Computed values

r²SCAN+rVV10 predicts that C4H6AgN3O5 in Pnma has a formation energy from the elements of -0.40 eV atom⁻¹. r2SCAN meta-GGA predicts that CaMg8Pd4 in I4/mmm has an absolute value of the nuclear quadrupole coupling constant of palladium of 161 MHz and a maximum palladium nuclear quadrupole resonance (NQR) frequency of 48.3 MHz.